PBEsol on r²SCAN+rVV10 geometries run on substrate-free film of 7 cation layers cut parallel to (0001) from a wurtzite-type AlN crystal (P63mc), 2×2 supercell, 3 × (OH⁻ on the +P face, H⁺ on the −P face), 1 La_Al per 33 Å² cell in the outermost −P cation layer (remark: not checked against measurements; includes a lasting rearrangement of the host; sensitive to the arrangement of H) finished: change on doping in the vacuum-level step (polarization's positive face minus polarization's negative face) = 1.73 eV
r²SCAN+rVV10 run on free-standing (-111) slab of monoclinic (P21/c) ZrO2 with 6 cation layers, with 2 H2O taken up on each face, doped with 1 La for Zr and 1 interstitial H per 44 Å² cell, dopants in the outermost cation layer (remark: not checked against measurements; sensitive to the arrangement of H) finished: change on doping in the vacuum-level step (face near the dopants minus far face) = -0.68 eV
r²SCAN on r²SCAN+rVV10 geometries run on substrate-free HfO2 film 6 cation layers thick, cut parallel to the (101) plane of the tetragonal P42/nmc crystal, indexed on a 3.6 × 3.6 × 5.2 Å cell, with 2 H2O taken up on each face, doped with 2 N for O and 1 O vacancy per 45 Å² cell, dopants in the outermost cation layer at the face with the lower vacuum level before doping (remark: not checked against measurements; the doped film is only metastable; sensitive to the arrangement of H) finished: change on doping in the vacuum-level step (face with the higher vacuum level before doping minus face with the lower vacuum level before doping) = 0.36 eV
PBEsol on r²SCAN+rVV10 geometries run on a free-standing (101) film of 6 cation layers cut from tetragonal (P42/nmc) ZrO2, indexed on a 3.6 × 3.6 × 5.2 Å cell, with 2 H2O taken up on each face, doped with 2 Gd for Zr and 1 O vacancy per 45 Å² cell, dopants in the outermost cation layer (remark: not checked against measurements; sensitive to the arrangement of H) finished: change on doping in the vacuum-level step (face near the dopants minus far face) = -1.15 eV
r²SCAN on r²SCAN+rVV10 geometries run on substrate-free ZrO2 film 6 cation layers thick, cut parallel to the (101) plane of the tetragonal P42/nmc crystal, indexed on a 3.6 × 3.6 × 5.2 Å cell, with 2 H2O taken up on each face, doped with 2 Al for Zr and 1 O vacancy per 45 Å² cell, dopants in the outermost cation layer (remark: not checked against measurements; includes a lasting rearrangement of the host; sensitive to the arrangement of H) finished: change on doping in the vacuum-level step (face near the dopants minus far face) = 0.22 eV
LDA on r²SCAN+rVV10 geometries run on substrate-free HfO2 film 6 cation layers thick, cut parallel to the (101) plane of the tetragonal P42/nmc crystal, indexed on a 3.6 × 3.6 × 5.2 Å cell, with 2 H2O taken up on each face, doped with 1 Si for Hf per 45 Å² cell, dopants in the second cation layer at the face with the lower vacuum level before doping (remark: not checked against measurements; sensitive to the arrangement of H) finished: change on doping in the vacuum-level step (face with the higher vacuum level before doping minus face with the lower vacuum level before doping) = 0.64 eV
r²SCAN+rVV10 run on free-standing (-111) slab of monoclinic (P21/c) Hf0.5Zr0.5O2 with 6 cation layers, Hf and Zr in alternate planes, with 2 H2O taken up on each face, doped with 1 Sr for Hf and 1 O vacancy per 44 Å² cell, dopants in the middle layers (remark: not checked against measurements; sensitive to the arrangement of H; its sign can depend on which middle layer the dopants took) finished: change on doping in the vacuum-level step (face with the higher vacuum level before doping minus face with the lower vacuum level before doping) = -0.11 eV
r²SCAN on r²SCAN+rVV10 geometries run on substrate-free film of 7 cation layers cut parallel to (0001) from a wurtzite-type GaN crystal (P63mc), 2×2 supercell, 3 × (OH⁻ on the +P face, H⁺ on the −P face), 1 Al_Ga per 35 Å² cell in the outermost −P cation layer (remark: not checked against measurements; sensitive to the arrangement of H) finished: change on doping in the vacuum-level step (polarization's positive face minus polarization's negative face) = 0.10 eV
PBEsol on r²SCAN+rVV10 geometries run on unsupported 6-cation-layer (001) slab cleaved from ferroelectric o-ZrO2 (Pca21), polar axis along c, 1×2 supercell, positive face with 2 added OH⁻ and negative face with 2 added H⁺, 1 substitutional Ta on Zr and 1 substitutional N on O per 53 Å² cell, dopants in the outermost cation plane on the positive side (remark: not checked against measurements; includes a lasting rearrangement of the host; sensitive to the arrangement of H) finished: change on doping in the vacuum-level step (polarization's positive face minus polarization's negative face) = -0.13 eV
LDA on r²SCAN+rVV10 geometries run on substrate-free Hf0.5Zr0.5O2 film 6 cation layers thick, cut parallel to the (101) plane of the tetragonal P42/nmc crystal, indexed on a 3.6 × 3.6 × 5.2 Å cell, Hf and Zr in alternate planes, with 2 H2O taken up on each face, doped with 2 N for O and 1 O vacancy per 45 Å² cell, dopants in the middle layers (remark: not checked against measurements; sensitive to the arrangement of H; its sign can depend on which middle layer the dopants took) finished: change on doping in the vacuum-level step (face with the higher vacuum level before doping minus face with the lower vacuum level before doping) = -0.55 eV
LDA on r²SCAN+rVV10 geometries run on a free-standing (101) film of 6 cation layers cut from tetragonal (P42/nmc) HfO2, indexed on a 3.6 × 3.6 × 5.2 Å cell, with 2 H2O taken up on each face, doped with 2 Y for Hf and 1 O vacancy per 45 Å² cell, dopants in the outermost cation layer at the face with the lower vacuum level before doping (remark: not checked against measurements; includes the doped film's leaving its phase; sensitive to the arrangement of H) finished: change on doping in the vacuum-level step (face with the higher vacuum level before doping minus face with the lower vacuum level before doping) = 2.90 eV
r²SCAN on r²SCAN+rVV10 geometries run on unsupported 6-cation-layer (100) slab cleaved from ferroelectric o-Hf0.5Zr0.5O2 (Pca21), polarization on c, alternating Hf and Zr layers, (1×2) cell, bare surfaces, 1 Be-for-Hf substitution and 1 O vacancy per 51 Å² cell, dopants in the middle layers (remark: not checked against measurements; the doped film is only metastable; includes a rearrangement of a face; its sign can depend on which middle layer the dopants took) finished: change on doping in the vacuum-level step (face with the higher vacuum level before doping minus face with the lower vacuum level before doping) = 0.61 eV
PBEsol on r²SCAN+rVV10 geometries run on substrate-free Hf0.5Zr0.5O2 film 6 cation layers thick, cut parallel to the (101) plane of the tetragonal P42/nmc crystal, indexed on a 3.6 × 3.6 × 5.2 Å cell, Hf and Zr in alternate planes, with 2 H2O taken up on each face, doped with 1 Ge for Hf per 45 Å² cell, dopants in the middle layers (remark: not checked against measurements; sensitive to the arrangement of H; its sign can depend on which middle layer the dopants took) finished: change on doping in the vacuum-level step (face with the higher vacuum level before doping minus face with the lower vacuum level before doping) = -0.08 eV
r²SCAN+rVV10 run on a free-standing (001) film of 6 cation layers cut from monoclinic (P21/c) Hf0.5Zr0.5O2, Hf and Zr in alternate planes, 2×1 cell, bare, doped with 2 Lu for Hf and 1 O vacancy per 53 Å² cell, dopants in the middle layers (remark: not checked against measurements; its sign can depend on which middle layer the dopants took) finished: change on doping in the vacuum-level step (face with the higher vacuum level before doping minus face with the lower vacuum level before doping) = 0.16 eV
r²SCAN on r²SCAN+rVV10 geometries run on a free-standing (111) film of 6 cation layers cut from polar orthorhombic (Pca21) HfO2, polar axis c, 1×2 cell, with 2 × (OH⁻ added on the positive face and H⁺ added on the negative face), doped with 2 Al for Hf and 1 O vacancy per 90 Å² cell, dopants in the outermost cation layer at the polarization's positive face (remark: not checked against measurements; includes a lasting rearrangement of the host; sensitive to the arrangement of H) finished: change on doping in the vacuum-level step (polarization's positive face minus polarization's negative face) = 0.21 eV
r²SCAN on r²SCAN+rVV10 geometries run on substrate-free HfO2 film 6 cation layers thick, cut parallel to the (101) plane of the tetragonal P42/nmc crystal, indexed on a 3.6 × 3.6 × 5.2 Å cell, with 2 H2O taken up on each face, doped with 1 Ti for Hf per 45 Å² cell, dopants in the middle layers (remark: not checked against measurements; sensitive to the arrangement of H; its sign can depend on which middle layer the dopants took) finished: change on doping in the vacuum-level step (face with the higher vacuum level before doping minus face with the lower vacuum level before doping) = -0.35 eV